Computed values

compound  symmetry  case  functional  remark  result
Pt$_6$GaPb  P4/mmm  (100) plane strained biaxially by +1.5%  GGA-PBE  -  average DOS within approximately ±0.2 eV of the Fermi level 0.540 states/eV per atom; E$_{strain}$ 3.832 meV/atom; average in-plane stress (σ$_{xx}$ + σ$_{yy}$)/2 (tensile > 0) 2.318 GPa
ScCuTe$_2$  P3m1  under uniaxial strain of -2% in the [11$\bar{2}$0] direction  GGA-PBE  doubtful: the gap is so narrow that the bands may be crossed or inverted  calculated minimum direct band gap 0.602 eV
Sc$_2$Ru$_2$AsP  P$\bar{6}$  -  r2SCAN+rVV10  -  average DOS within approximately ±0.4 eV of the Fermi level 0.346 states/eV per atom
InAlO$_3$  P6$_3$/mmc  -  GGA-PBE  -  ΔH$_f$ -2.21 eV/atom